{"compound": "K2Rh2USe6", "space_group": "C2/m", "method": "r2SCAN+rVV10", "computed minimum direct band gap [eV]": 0.44, "computed E_g^SOC [eV]": 0.31}